Computed values

[DFT (r2SCAN)] B at the Mo(110)/TaN(0001) coincidence interface with Ta-terminated WC-type TaN, 1 solute per 1.05 nm², 15:14 surface unit cell match, twist angle 0.4°, TaN strain 1.4% and -0.7% (remark: not checked against measurements; an idealized interface, with no sites tried inside the TaN; the host has moments that may be an artifact): bulk-to-free-surface segregation energy of an interstitial solute in molybdenum, onto the Mo fracture surface (negative ⇒ segregation favoured) = -1.75 eV
[HSE06 (partly with r2SCAN force constants) + T-matrix and Boltzmann transport] zinc-blende GaP, S_P, 1×10²⁰ cm⁻³ of defects in the +1 charge state, neglecting phonon-carrier scattering (remark: the same calculation in r2SCAN missed its lab check on dopants that give free carriers; the defect's scattering is probably a little low): lattice thermal conductivity at room temperature with defect scattering from force-constant changes only = 87.5 W/(m·K)
[DFT-PBEsol] zinc-blende InP (space group No. 216), Au_In, neutral defect with 2 unpaired electrons (remark: from a small supercell, whose images affect the defect strongly): distance between Au and its 4 nearest P neighbours = 2.42 Å
[ωB97M-V//ωB97X-D3(BJ)] the gas-phase dissociation GeCl2(OMe)⁺ → GeCl2 + OCH3⁺ (rearranged) (remark: not checked against measurements): fragmentation energy at 0 K = 0.73 eV
[transition-state theory with Eckart tunneling on PBE0-D3(BJ)//ωB97X-D3(BJ)] gas-phase reaction InF3 + HCOOH → In(HCOO)F2 + HF (remark: the same calculation in ωB97M-V missed its lab check on rates; in ωB97M-V at 300 °C it's limited by collisions, so only an upper bound; overstated, as the saddle lies below the reactants): log10 of the bimolecular rate constant in cm³/(molecule·s) at 100 °C (high-pressure limit) = -9.4, log10 of the bimolecular rate constant in cm³/(molecule·s) at 200 °C (high-pressure limit) = -9.4, log10 of the bimolecular rate constant in cm³/(molecule·s) at 300 °C (high-pressure limit) = -9.3, log10 of the bimolecular rate constant in cm³/(molecule·s) at 400 °C (high-pressure limit) = -9.3
[transition-state theory on rev-vdW-DF2//r2SCAN+rVV10] H-terminated Si(110) (one H per top-layer Si atom), reaction Si-H* + PH3 → Si-PH2* + H2, surface cell area 1.25 nm², p = 10 Pa (remark: this method missed its lab check on sticking probabilities; with estimated vibrations): Arrhenius activation energy of the reaction from the adsorbed state at 250 °C = 1.96 eV, decadic logarithm of the rate coefficient in s⁻¹ for reaction out of the adsorbed state at 250 °C = -7.9, log10 of the backward rate constant (s⁻¹) at 250 °C = -6.3, base-10 logarithm of the reactive sticking coefficient, 250 °C = -20.9
[DFT (r2SCAN)] low-density a-InGaZnO4 model with ρ = 5.53 g·cm⁻³, O atom (neighbours Ga at 1.87 Å (which has 4 O), Zn at 2.02 Å (4 O), In at 2.24 Å (6 O), In at 2.50 Å (5 O); 3.08 Å from the defect) at interstitial H (charge -1; as H on metal; nearest metals Zn at 1.8 Å, In at 1.9 Å, Ga at 2.6 Å, Zn at 2.7 Å and Ga at 3.4 Å) (remark: such values missed their lab check; a learned potential made the glass; usually not the lowest form at this charge): oxygen-17 quadrupolar coupling C_Q = 3.27 MHz, asymmetry parameter η of the electric field gradient tensor = 0.24
[DFT (r2SCAN)] substitutional Mg on the Ta site in amorphous Ru50Ta50, averaged over sites (remark: not checked against measurements; a learned potential made the glass; only 2 sites gave a value; sites were chosen for an easy hop of the host's atom): binding energy with an adjacent tantalum vacancy, positive when binding is favorable = 0.08 eV, vacancy exchange barrier with a neighboring Ta vacancy = 0.21 eV
[RPBE//rev-vdW-DF2] reaction NH* + O* → OH* + N* on Si-terminated C54-TiSi2(111): energy barrier measured from the isolated adsorbed reactants = 0.69 eV
[DFT (r2SCAN)] non-crystalline In-Ga oxide of metal composition In:Ga = 3:1, In atom (with a share of the trapped electrons; neighbours O at 2.05, 2.12 and 2.13 Å; nearest metal In at 2.84 Å; 2.87 Å from the defect) at interstitial H (charge -1; as a hydroxyl; nearest metals In at 2.6 Å, In at 2.7 Å, In at 2.8 Å, In at 2.9 Å and In at 3.1 Å) (remark: a learned potential made the glass; it may ionize in a larger cell; metals trap two of the electrons, and in HSE06 such forms are almost never as stable as charge +1): number of s electrons gained within the atom's sphere on introducing the defect = 0.14
[HSE06 on r2SCAN geometries] amorphous In-Ga-Zn oxide (In:Ga:Zn = 3:1:2), O atom (bonded to 2 In and 2 Zn; 3.76 Å from the defect) at an O vacancy holding one H (charge -1; as H on metal; the missing O was bonded to 3 In; nearest metals In at 1.5 Å, In at 2.2 Å, Ga at 2.5 Å, In at 2.7 Å and In at 3.5 Å) (remark: such values missed their lab check; a learned potential made the glass; it may ionize in a larger cell; metals trap two of the electrons, and in HSE06 such forms are almost never as stable as charge +1; includes a lasting rearrangement of the glass): oxygen-17 quadrupolar coupling C_Q = -2.65 MHz
[rev-vdW-DF2] adlayer of MoCp on Mo(111), lateral cell area: 1.55 nm² (remark: not checked against measurements): ΔE_f per adsorbate at 0.6 nm^-2 vs. Mo(s), CH4(g), H2(g), mean = 3.34 eV, ΔE_f per adsorbate at 1.3 nm^-2 vs. Mo(s), CH4(g), H2(g), mean = 3.38 eV, ΔE_f per adsorbate at 1.9 nm^-2 vs. Mo(s), CH4(g), H2(g), mean = 3.49 eV, ΔE_f per adsorbate at 2.6 nm^-2 vs. Mo(s), CH4(g), H2(g), mean = 3.54 eV, ΔE_f per adsorbate at 3.2 nm^-2 vs. Mo(s), CH4(g), H2(g), mean = 3.85 eV, ΔE_f per adsorbate at 3.9 nm^-2 vs. Mo(s), CH4(g), H2(g), mean = 4.18 eV
[r2SCAN+rVV10] rhombohedral GeTe, Ru_i (remark: this charge state isn't settled): closest ruthenium–germanium distance, charge state +2 = 2.53 Å, closest ruthenium–germanium distance, charge state 0 = 2.44 Å
[r2SCAN+rVV10] amorphous SiO2 with 4.1×10¹⁴ OH/cm², reaction O-H* + HBpin → O-B(pin)* + H2 (HBpin = pinacolborane), slab cell with a surface area of 1.45 nm² (remark: this method missed its lab check on barriers; one patch of a glass that a learned potential made; the slab has a lower form): activation barrier from the adsorbed state = 1.24 eV, transition-state energy relative to the separated reactants = 0.23 eV
[r2SCAN+rVV10] AlN(10-10) with every surface Al capped by one NH2 and every surface N by one H, reaction N-AlMeCl* + H → N-AlCl(CH2)* + H2 (hydrogen abstraction by a radical; following N-H* + AlMe2Cl → N-AlMeCl* + CH4; the grafted Al is bonded to one N and one NH2 of the surface), lateral cell size 0.93 nm² (remark: no other adsorption site was searched): change in zero-point energy upon adsorption, before any reaction = 0.07 eV
[ωB97X-D3(BJ)] gaseous SnMe(vinyl)⁺, doublet, cation of: methyl(vinyl)tin: E_ZPE = 2.104 eV